Simulation summary

With GGA-PBEsol, we obtain for a Mg atom occupying a Ti lattice site in gamma′-Co3Ti (sublattice concentration 1/8) an average nearest-neighbor distance at the 12-coordinate dopant site of 2.534 angstrom.
Calculations on a Lu atom occupying a Ba lattice site (site 1 of 2) in TiBaO3 (space group C2221, orthorhombic) (sublattice concentration 1/6) with r²SCAN (remark: doubtful: the result may have an error that comes from the set-up or the analysis) yield an average nearest-neighbor distance at the 12-coordinate dopant site of 2.789 angstrom.
With GGA-PBEsol, we obtain for a Zn atom occupying a Tl lattice site in Tl2PdBr2Cl4 (space group I4/mmm, tetragonal) (sublattice concentration 1/8) an average nearest-neighbor distance at the 12-coordinate dopant site of 3.283 angstrom and a volume change per atom of -0.254 %.
Calculations on a Ge atom occupying an In lattice site in InAuMg2 (space group P4/mmm, tetragonal) (sublattice concentration 1/8) with r²SCAN yield an average nearest-neighbor distance at the 12-coordinate dopant site of 3.133 angstrom and a volume change per atom of -2.120 %.